| formula | symmetry | system | functional | remark | result |
|---|---|---|---|---|---|
| NiAgF2(11-20) | R-3m | 5.8 Å thick film | AM05 | - | work function 4.35 eV |
| RbK2P | Fm-3m | - | HSE06 | - | calculated band gap 1.59 eV |
| CdGa2Se2Te2 | C2 | - | revM11 | - | calculated widest gap near the Fermi level 6.269 eV; calculated gap between filled and empty levels 6.269 eV |
| ordered Zr3Ga0.5Al0.5 | P-6m2 | - | HSE06 | - | density of states within about 0.4 eV of the Fermi level 0.687 states/eV per atom |
| SrPdCuGe2(100) | I-4m2 | 4.3 Å thick film | BEEF-vdW | - | work function 3.75 eV |
| WRh3 | P63/mmc | Ru-on-W substitution, sublattice concentration 1/6 | r2SCAN | - | lattice constant a 5.458 Å; lattice constant c 4.338 Å; mean distance from the doped site to its 12 nearest neighbours 2.703 Å; change in volume per atom -0.333 % |
| CaNi4Sn2 | I4/mcm | - | HSE03 | - | density of states within about 0.4 eV of the Fermi level 0.422 states/eV per atom |
| VW2B2 | P4/mbm | neutral W vacancy defect, 30 atoms per supercell | SG4 | - | density of states within about 0.4 eV of the Fermi level 0.425 states/eV per atom |
| Sr2CaAs2O8 | R-3m | - | PBEsol | - | volume 13.5 Å³/atom |
| CrMoPt6 | P-6m2 | - | vdW-DF-C09 | - | energy of formation -0.22 eV/atom |
| Ca2MgRh2 | C2/m | - | MACE-MPA-0 (machine-learned potential) | - | shear modulus (Hill average) 27.37 GPa; Young's modulus (Hill average) 71.12 GPa; Poisson's ratio (Hill average) 0.299; longitudinal speed of sound in a polycrystal 4.519 km/s; transverse speed of sound in a polycrystal 2.418 km/s; elastic Debye temperature 286.9 K |
| PbO | I4/m | neutral O vacancy, 24-atom cell, Pb-rich | r2SCAN | doubtful: it includes the strain energy of another functional's geometry | defect formation energy 0.95 eV |